Within PET-MAD-S 1.6 (machine-learned potential), WTa2Al8 (C2/m) (-3% uniaxial strain along [001]) is found to have an energy relative to the unstrained cell of 8.376 meV/atom and a uniaxial stress, positive in tension of -5.961 GPa.
Within DFT-r2SCAN, MgPb3Sn2S6 (P3m1) (-1.5% biaxial strain in the (0001) plane) is found to have an energy relative to the unstrained cell of 3.300 meV/atom and a mean in-plane stress, positive in tension of -1.426 GPa.
Sn2GePb (P-6m2) (+0.8% biaxial strain in the (10-10) plane) was studied in SevenNet-0 (machine-learned potential), where its energy relative to the unstrained cell equals 0.409 meV/atom and its mean in-plane stress, positive in tension equals 0.229 GPa.
delta′-NbN (P63/mmc, no. 194) (uniaxially strained by +1.5% along [11-20]) was studied in PET-OMat-S (machine-learned potential), where its energy relative to the unstrained cell equals 3.207 meV/atom and its uniaxial stress, positive in tension equals 6.155 GPa.